Computed values

Bi2In4Ba (space group C2/m) by r²SCAN => θ_D from the mean sound velocity 133.2 K
ZnLa2Mg (space group P4/mmm) by HSE => θ_D from the mean sound velocity 223.5 K
alpha-CdSO4 by GGA-PBEsol => θ_D from the mean sound velocity 344.2 K
InAu2Cu (space group P4/mmm) by GGA-PBEsol => θ_D from the mean sound velocity 178.8 K
Tl4SSe (space group C2/m) by r2SCAN+rVV10 => θ_D from the mean sound velocity 113.6 K
AlNiPt2 (space group P4/mmm) by GGA-PBEsol => θ_D from the mean sound velocity 365.8 K
Al3PtNbTi (space group Amm2) by GGA-PBEsol => θ_D from the mean sound velocity 442.3 K
ZnPt2Au (space group I-4m2) by GGA-PBEsol => θ_D from the mean sound velocity 211.1 K
AlInPAs (space group R3m) by GGA-PBEsol => θ_D from the mean sound velocity 329.8 K
ScCsSTe (space group R3m) by GGA-PBEsol => θ_D from the mean sound velocity 241.3 K
InAsO4 (space group I41/amd) by GGA-PBEsol => θ_D from the mean sound velocity 449.9 K
Ba3STe2 (space group P-3m1) by DFT-LDA => θ_D from the mean sound velocity 201.9 K
Ag6SrF8 (space group R-3) by r²SCAN (remark: doubtful: it relaxed to a cell whose proportions differ from the given one's by over 8%) => θ_D from the mean sound velocity 139.1 K
GaIn5P4Sb2 (space group C222) by MACE-MPA-0 (machine-learned potential) => θ_D from the mean sound velocity 235.2 K
Mo2ZrHfN4 (space group P2/m) by GGA-PBEsol => θ_D from the mean sound velocity 673.2 K
GeSi5 (space group P2/m) by PET-OMAD-S (machine-learned potential) => θ_D from the mean sound velocity 497.0 K
AlGaBSb3 (space group Imm2) by MACE-MPA-0 (machine-learned potential) => θ_D from the mean sound velocity 248.2 K
KC2O2 (space group C2/m) by GGA-PBEsol => θ_D from the mean sound velocity 218.9 K
Sr2NaAsO (space group P4/mmm) by GGA-PBEsol => θ_D from the mean sound velocity 358.9 K
Al4Pt2MoTi (space group Pmmm) by GGA-PBEsol => θ_D from the mean sound velocity 343.1 K
MgCd3Se2Te2 (space group Amm2) by GGA-PBEsol => θ_D from the mean sound velocity 175.3 K
Cu2PtHf (space group P4/mmm) by HSE => θ_D from the mean sound velocity 196.7 K
SrAg2Te2 (space group I4/mmm) by GGA-PBEsol => θ_D from the mean sound velocity 169.6 K
Hg4SSe2Te (space group Cmmm) by GGA-PBEsol => θ_D from the mean sound velocity 165.8 K